Simulation summary

dissociation of adsorbed SiHCl3 into SiCl3* and H* on Si-terminated NiSi2(111) bearing 7.8 CO per nm² (cell cross-section 1.15 nm^2) was studied in optB88-vdW//rev-vdW-DF2 (remark: the same calculation in rev-vdW-DF2 missed its lab check on clean surfaces' barriers; the layer has a lower arrangement that the search missed; counts from the reactant's rearranged layer; the top may be too high, as its layer is in a higher form than the reactant's; the layer is metastable; only an estimate, as no saddle converged), where its ETS − E(gas-phase reactant) equals 1.59 eV.
Within optB88-vdW//rev-vdW-DF2, the reaction CH3OH* → CH2OH* + H* on Ru(10-15) precovered with 1.8 (EtCp) per nm² (1.69 nm² cell) (remark: the same calculation in rev-vdW-DF2 missed its lab check on clean surfaces' barriers; any barrier to entering the layer is left out) is found to have an ETS − E(gas-phase reactant) of -0.16 eV.